Calculated properties

r2SCAN+rVV10 predicts that Rb2HfIBr5 (I4mm) has a me* of 1.50 m_e.
r2SCAN+U gives MnAs3O9 (C2221) a me* of 1.10 m_e.
r2SCAN+rVV10 predicts that C7H8N2 (I-4) has a me* of 6.80 m_e.
r2SCAN+U predicts that CaNiNpO6 (C2/c) has a me* of 48.00 m_e.
r²SCAN gives KPb (I41/acd) a me* of 0.35 m_e.
r2SCAN+rVV10 gives C11H9Cl2N3O (P-1) a me* of 6.80 m_e.
r²SCAN predicts that AgAl11O17 (Ama2) has a me* of 0.74 m_e.
r²SCAN predicts that Ag2ZrS3 (C2/m) has a me* of 1.60 m_e.
r2SCAN+rVV10 predicts that C6H4CdN4S2 (P21/m) has a me* of 5.10 m_e.
r2SCAN+rVV10 predicts that TlPdPaS3 (Cmcm) has a me* of 6.60 m_e.
r2SCAN+rVV10 gives TlPuGe2Br8 (P-1) a me* of 25.00 m_e.
r²SCAN gives YAlIrO6 (P-31c) a me* of 2.80 m_e.
r2SCAN+U+rVV10 predicts that AgMn5Br12 (C2/m) has a me* of 5.40 m_e.
r2SCAN+rVV10 gives ZnSb2 (P21/c) a me* of 0.20 m_e.
r²SCAN predicts that polar orthorhombic hafnium oxide (Pca21) has a me* of 2.20 m_e.
r2SCAN+U predicts that cubic Mn3B7O13I boracite has a me* of 13.00 m_e.